Q: What does HSE06 on r2SCAN+rVV10 geometries give for a free-standing (111) slab of polar orthorhombic (Pca21) ZrO2 with 3 cation layers (polar axis c, with 4 H2O taken up on each face per 46 Å² cell) (remark: this method missed its lab check; some molecules are loosely bound and turn easily; sensitive to the arrangement of H; the k-mesh can miss a band edge)?
A: The ionization energy from the bulk VBM at the positive polar surface is 6.28 eV and the ionisation energy from the bulk band edge (polarisation's negative face) is 6.87 eV.

Q: What does HSE06 on r2SCAN+rVV10 geometries give for a free-standing (100) film of 6 cation layers cut from antipolar orthorhombic (Pbca) Hf0.5Zr0.5O2 (indexed on a 10.0 × 5.2 × 5.1 Å cell, Hf and Zr in alternate planes, with 2 × (O replaced by 2 F) on each face per 27 Å² cell) (remark: not checked against measurements; the k-mesh can miss a band edge)?
A: The VBM depth below the mean vacuum level of the two faces is 8.48 eV, the Eea averaged over the two sides is 3.01 eV and the calculated band gap (counting any surface states) is 5.48 eV.